Simulation summary

Calculations on CaCdAl8O14 (C2) with DFT-LDA yield a formation enthalpy of -3.23 eV per atom. Calculations on Ge<sub>2</sub>MgRh<sub>2</sub>Sr (No. 164) with DFT (r2SCAN) yield a formation enthalpy of -0.73 eV per atom.